Calculated properties

[optB88-vdW//rev-vdW-DF2] conversion of adsorbed CH3CH2I to adsorbed CH3CHI plus adsorbed hydrogen on Ru(0001) covered beforehand by 1.3 DMPD per nm², 1.59 nm² cell, dmpd: 2,4-dimethylpentadienyl (remark: not checked against measurements): ΔE of reaction with adsorbates at infinite separation = 0.03 eV